Calculated properties

Si-site Os (Os_{Si}) in 4H-carborundum (4H polytype, charge +2, spin 1, on the quasi-cubic site of Si, about C3v symmetry, nucleus: Os with 4 C at 1.94 Å, part of the defect and with the most spin) was studied in DD-PBE0 on HSE06 geometries, where its atomic spin population (Voronoi partitioning) equals 1.127 electrons. the reaction Co(tmeda)Cl2* + Si* → Co(tmeda)Cl* + SiCl* on Co/Si-terminated CoSi2(110) (tmeda: tetramethylethylenediamine) was studied in harmonic transition-state theory on r2SCAN+rVV10//rev-vdW-DF2 (remark: the same calculation in rev-vdW-DF2 missed its lab check on barriers), where its 200 °C forward rate constant per site at unit coverages, log10(k/s⁻¹) equals 12.2, its 300 °C forward rate constant per site at unit coverages, log10(k/s⁻¹) equals 12.4, its 400 °C forward rate constant per site at unit coverages, log10(k/s⁻¹) equals 12.5 and its base-10 logarithm of the per-site reverse rate constant in s⁻¹ at 300 °C and unit coverages equals 1.7. Within DFT (r2SCAN), a free-standing 0.68 nm thick (11-20) film of Ru (P63/mmc) (5 atomic layers, with 5 F atoms/nm² adsorbed in an ordered layer on the top face) (remark: magnetic here, unlike the bulk, perhaps spuriously) is found to have a vertical distance of fluorine above the slab's uppermost atom of 1.59 angstrom and a d_min(F_ads–Ru) of 2.10 angstrom. The Nb–Sc complex (Nb_{Zr}–Sc_{Zr}) in m-zirconium oxide (charge +1, spin 1/2, about C1 symmetry, nucleus: Zr with 7 O at 2.04 to 2.27 Å, 2.18 Å from the atom with the most spin) was studied in r2SCAN on HSE06 geometries (remark: a lower, rearranged state exists), where its atomic spin population (Voronoi partitioning) equals -0.014 electrons. the fragmentation of surface-bound Co(CO)3(NO) into surface-bound Co(CO)2(NO) and CO on CoAl(110) with Al/Co termination and a pre-existing Co adlayer of 17.6 atoms nm⁻² (in-plane cell area 0.91 nm²) was studied in optB88-vdW//rev-vdW-DF2 (remark: the same calculation in rev-vdW-DF2 missed its lab check on clean surfaces' barriers; only an estimate, as no saddle converged; further bonds break past the saddle), where its transition-state level on the energy profile, with the gas-phase reactant as zero equals -3.50 eV. Within harmonic transition-state theory on r2SCAN+rVV10//rev-vdW-DF2, CH3OH* → CH3O* + H* on Mo(110) precovered with 12.5 CO/nm² (in-plane cell area 1.12 nm²) (remark: the same calculation in rev-vdW-DF2 missed its lab check on clean surfaces' barriers) is found to have a log10(kf/s⁻¹) at 200 °C of 8.3, a log10(kf/s⁻¹) at 300 °C of 9.1, a log10(kf/s⁻¹) at 400 °C of 9.6 and a base-10 logarithm of the per-site reverse rate constant in s⁻¹ at 300 °C and unit coverages of -2.3. Within LDA on r2SCAN+rVV10 geometries, a freestanding anatase (I41/amd) TiO2 (101) slab with 6 cation layers (1 Be_Ti and 1 V_O in a bare 2×1 cell of 39 Å², dopants in the first subsurface cation layer) (remark: not checked against measurements) is found to have a solution energy (taking up wurtzite BeO and giving off rutile TiO2) of 2.163 eV per Be and a vacuum-level step change ΔΔE_vac (doped minus undoped, dopant side minus opposite side) of 0.51 eV. Within PBEsol on r2SCAN geometries, an excess Ni atom dissolved in P-doped SiO2 glass with P:Si of 1:8 (charge state q = +1, arithmetic mean over cells) (remark: not checked against measurements; the glass is a bond-switching model) is found to have an effective migration barrier over 10 Å, measured from the lowest site of 1.22 eV.